DFT results

DD-PBE0 on HSE06 geometries predicts that Sc at the Hf position (Sc$_{\mathrm{Hf}}$) in ferroelectric orthorhombic hafnium oxide (charge 0, spin 1/2, about C1 symmetry, nucleus: Sc with 7 O at 2.11 to 2.31 Å, part of the defect, 2.16 Å from the atom with the most spin) (remark: a lower, rearranged state exists; the electron may be partly the host's own) has a Voronoi atomic spin population ρ of -0.011 electrons.
r2SCAN+rVV10 + harmonic transition-state theory on rescaled r2SCAN geometries and vibrations gives B migration by the interstitial mechanism in AuAl2 (space group Fm-3m) (at rest B takes a site of Au and pushes that atom out, under 1 bar each of B2H6 and H2, as if the solution stayed dilute and no compound formed) (remark: not checked against measurements; the lowest interstitial has a host atom off its site, which may take a high barrier to reach; the barrier differs much at the rougher settings that chose the path) a log₁₀[Φ/(atoms m⁻¹ s⁻¹)] at 100 °C of -13.8, a log₁₀[Φ/(atoms m⁻¹ s⁻¹)] at 400 °C of 5.1 and a log₁₀[Φ/(atoms m⁻¹ s⁻¹)] at 800 °C of 14.0.
RPBE on rescaled r2SCAN geometries predicts that a pair of substitutional vanadium (replacing copper) and interstitial nitrogen atoms in copper (Cu) (space group No. 225) (supercell size: 108 sites) (remark: not checked against measurements) has a maximum binding energy among the configurations examined (attraction positive) of 1.471 eV.
PBEsol ΔSCF on HSE06 geometries predicts that an N atom (bonded to 1 H at 1.00 Å and 3 Ga at 1.95 Å; bonded to the added H; 6.4 Å into the GaN from the interface at the N face (000-1) of GaN) at interstitial H (charge +1; 5.4 Å into the GaN from the interface at the N face (000-1) of GaN) in a stack of pseudomorphic Al$_{0.25}$Ga$_{0.75}$N/GaN(0001) (remark: atoms' shifts narrowly missed their lab check; one small model of the interface; the alloy is an ordered stand-in) has a N 1s CLS vs. the mean BE in the defect-free GaN interior of 1.09 eV and a screening contribution to the N 1s core-level shift, referenced to the average inside the GaN without the defect of 0.38 eV.
LAK on r2SCAN geometries gives a Zn atom (bonded to 4 O; 3.74 Å from the defect) at interstitial H (charge -1; as H on metal; nearest metals Zn at 1.7 Å, Ga at 1.8 Å, In at 2.6 Å, Ga at 3.0 Å and Zn at 3.0 Å) in amorphous In-Ga-Zn oxide (In:Ga:Zn = 2:1:3) (remark: such values missed their lab check; a learned potential made the glass; usually not the lowest form at this charge) a QCC C_Q for Zn-67 of 21.6 MHz.
rev-vdW-DF2 predicts that the Ni_Al defect in the topmost plane of the Al-terminated (100) surface of NiAl has a height of Ni relative to the top atomic plane of the clean surface of -0.10 Å, a Ni off-centering distance of 0.10 Å, an interatomic distance between Ni and the closest other Ni of 2.51 Å, a nearest Ni–Al separation of 2.66 Å, an atoms-in-molecules (AIM) charge of nickel of -0.50 e and a maximum displacement of the host atoms of 0.22 Å.
RPBE//r2SCAN+rVV10 predicts that the reaction Cl(g) → Cl(surface) on Si–Co–Si-terminated CoSi$_{2}$(111) dosed from the pristine state to 16.4 adsorbed Cl per nm² (surface unit cell of 1.10 nm²) (remark: not checked against measurements; a rebuilt layer, which a real surface needn't reach; r2SCAN+rVV10's magnetism here may be an artefact) has a ΔE$_{r}$ averaged over coverage from 0 to this value of -2.45 eV.
DD-PBE0 on r2SCAN geometries gives tin interstitial in amorphous SiOCN with 11% hydrogen (charge state +2, E$_{F}$ at midgap, averaged over the lowest-energy site of each cell) (remark: not checked against measurements; the glass is a bond-switching model) a solution energy relative to a free Sn atom of -0.06 eV.
LDA on r2SCAN+rVV10 geometries gives a shorted capacitor of wurtzite Al0.67Sc0.33N (0001) between Pt(111) electrodes (8 cation planes thick, ordered alloy with zigzag chains of the rarer cation, fcc Pt strained to fit the film, abrupt single-domain model, with Ta in place of the metal of the electrode's first plane at its top interface, at the bottom electrode) (remark: the same calculation in r2SCAN+rVV10 missed its lab check; an electrode reconstructed; includes any change in the interface's bonding) a ferroelectric modulation of the electron barrier height (polarisation away from minus towards the electrode) of -0.36 eV.
DFT-r2SCAN predicts that an O atom (bonded to 3 In and 1 Ga at 1.89 to 2.41 Å) in a-In-Ga-O (cation ratio In:Ga = 2:1) (defect-free, melt-quenched sample 3) (remark: such values missed their lab check; a learned potential made the glass) has a ¹⁷O quadrupole coupling C_Q (eQV_zz/h) of 2.89 MHz and an EFG tensor asymmetry of 0.40.
r2SCAN+rVV10 gives the reaction O-H* + AlCl3 → O-AlCl2* + HCl (first ligand exchange) on (0001) surface of α-Al$_{2}$O$_{3}$, hydroxylated with 5.1 terminal and 5.1 bridging OH per nm² (1.37 nm² surface cell) a product bond length r(Al–O) for the newly formed bond of 1.81 Å.
HSE06 on r2SCAN+rVV10 geometries predicts that ZnO:Ca (25 cat%), layered hexagonal structure with the layers fixed flat (pinned to the wurtzite polymorph's (0001) surface mesh, biaxial in-plane strain of +1%, cation disorder from a single Zn$_{36}$Ca$_{12}$O$_{48}$ SQS) (remark: this method missed its lab check) has a calculated band gap (counting any defect levels) of 3.4 eV.